Formula  Symmetry  System  Theory  Remark  Result
TiTaN2  I41/amd  O migration by the interstitial mechanism, on the way O takes a site of N and pushes that atom out, at the highest saddle for diffusion in three dimensions, O next to 2 Ti and 2 Ta and 2 N, host N displaced off the lattice sites  r2SCAN meta-GGA  the real crystal is probably full of vacancies, unlike this ideal one; rough, from a coarse k-mesh  trace of the relaxation volume tensor 15.0 Å3
tetragonal GeO2  -  Ge-site Os, global-minimum configuration found for each charge state  r2SCAN meta-GGA  not checked against measurements  V_rel (q = 0) 5.4 Å3
monoclinic ZrO2  P21/c  Nb on Zr's site next to Y on Zr's site, in its lowest form at each charge  HSE06 hybrid DFT  not checked against measurements  V_rel (q = 0) 2.4 Å3; rate of change of formation energy with (001) in-plane biaxial tensile strain at charge 0 -26 meV/%; strain derivative of the defect formation energy under uniaxial tension along [100], charge state 0 -11 meV/%
monoclinic HfO2  P21/c  Ti on Hf's site next to a vacancy of O, in its lowest form at each charge  HSE06 hybrid DFT  not checked against measurements  V_rel (q = 0) -3.5 Å3
rock-salt TiN  Fm-3m  Mn on Ti's site next to a vacancy of Ti, in the lowest form on its migration path  r2SCAN meta-GGA  a rival form or path lies close; not checked against measurements  trace of the relaxation volume tensor -2.2 Å3
wurtzite AlN  -  Ga-Hf pair (Ga_Al–Hf_Al), global-minimum configuration found for each charge state  HSE06 hybrid DFT  not checked against measurements  relaxation volume for q = -1, EF at the VBM 16.4 Å3; relaxation volume at charge -1, Fermi level at the bottom of the conduction band 9.4 Å3; biaxial strain coefficient of the formation energy ((001) plane, tensile strain positive) in charge state -1, Fermi energy at the valence-band maximum -410 meV/%; lowest slope of formation energy vs. tensile strain among defect orientations, uniaxial stress along [100], charge -1, Fermi level at the valence band maximum -160 meV/%; max. dE_f/dε over orientations (uniaxial stress ∥ [100], tensile ε > 0, q = -1, EF = E_VBM) -138 meV/%
cubic BAs  F-43m  Ge on B's site next to a vacancy of B, in the lowest form on its migration path  r2SCAN meta-GGA  not checked against measurements  relaxation volume for q = -2, EF at the VBM 13.7 Å3; relaxation volume at charge -2, Fermi level at the bottom of the conduction band 16.0 Å3
diamond cubic Si  Fd-3m  Sn on Si's site next to Zn on Si's site, in its lowest form at each charge  r2SCAN meta-GGA  -  relaxation volume for q = -1, EF at the VBM 12.4 Å3; relaxation volume at charge -1, Fermi level at the bottom of the conduction band 15.2 Å3; biaxial strain coefficient of the formation energy ((001) plane, tensile strain positive) in charge state -1, Fermi energy at the valence-band maximum -95 meV/%; lowest slope of formation energy vs. tensile strain among defect orientations, uniaxial stress along [110], charge -1, Fermi level at the valence band maximum -75 meV/%; max. dE_f/dε over orientations (uniaxial stress ∥ [110], tensile ε > 0, q = -1, EF = E_VBM) -14 meV/%